Calculated properties

formula; space group; case; theory; remark; heat of formation [eV per atom]
Sb5Se8; F-43m, #216; -; GGA-PBEsol; -; -0.17
Al6AsSb5; C2, #5; -; PET-MAD-S 1.6 (machine-learned potential); -; -0.31
La5P4Sb; C2/m, #12; -; HSE; doubtful: it includes the strain energy of another functional's geometry; -1.71
Hf2TiNbN4; I-4m2, #119; -; r²SCAN; -; -1.70
TiPSe; Immm, #71; -; HSE; doubtful: it includes the strain energy of another functional's geometry; -1.07
InBiO2; R-3m, #166; -; SevenNet-l3i5 (machine-learned potential); -; -1.15
Li2RaSnSe4; I-42m, #121; -; PET-MAD-S 1.6 (machine-learned potential); -; -1.30
ZrNbFe2As2; Pmn21, #31; -; MS0; doubtful: it includes the strain energy of another functional's geometry; -0.62
Bi2S2Te; R3m, #160; -; LDA; doubtful: it includes the strain energy of another functional's geometry; -0.36
Pd3NiCu2; P4/mmm, #123; -; PET-OMat-S (machine-learned potential); -; -0.06
RuNiSi; Pnma, #62; -; MACE-MPA-0 (machine-learned potential); -; -0.54
SrGe2IBr5; Cm, #8; -; PET-MAD-S 1.6 (machine-learned potential); doubtful: it includes the strain energy of another functional's geometry; -1.23
Hf3Zr5In2Bi2; Imm2, #44; -; SevenNet-0 (machine-learned potential); -; -0.20
Cd3SSeTe; Cc; -; HSE; -; -0.70
In3Al3GaP2As5; Cm, #8; -; MACE-MPA-0 (machine-learned potential); -; -0.36
WCo2Ni; I-4m2, #119; -; SevenNet-0 (machine-learned potential); -; -0.15
CoPt4Cu5; P-1, #2; -; r²SCAN; -; -0.14
Al3InPSb3; Pm; -; HSE; doubtful: it includes the strain energy of another functional's geometry; -0.30
Rh2AgGa2; P4/mbm, #127; -; PET-MAD-S 1.6 (machine-learned potential); -; -0.52
Al3AsSb2; P63mc, #186; -; PET-MAD-S 1.6 (machine-learned potential); -; -0.33
Mg2AgGaSe2S2; Fmm2, #42; -; r2SCAN+rVV10; -; -1.07
TaMoSe3Te; Pmm2; -; r²SCAN; doubtful: it includes the strain energy of another functional's geometry; -0.68
W4Ir5Zn; P4/mmm, #123; -; HSE; doubtful: it includes the strain energy of another functional's geometry; -0.34
HRhS2; Pmn21, #31; isolated sheet, 1 layer; r2SCAN+D3(BJ); -; -0.45
Ti3Se; Cmcm, #63; -; LDA; doubtful: it includes the strain energy of another functional's geometry; -0.71
RhAl3; P63/mmc, #194; -; r²SCAN; -; -0.70
SrCaRuCuZn6; Cm, #8; -; r²SCAN; -; -0.16
Cu2InAlS2Se2; C2, #5; -; GGA-PBEsol; -; -0.58
AlGaSi2O6; P31m; -; RPA@r2SCAN; -; -2.70
V12AlSn3; Fm-3, #202; -; optB88-vdW; doubtful: it includes the strain energy of another functional's geometry; -0.08
TaW; Fd-3m, #227; -; PET-OMat-S (machine-learned potential); -; -0.06
VCr8; I4/mmm, #139; -; rMS-RPBEl; doubtful: it includes the strain energy of another functional's geometry; 0.08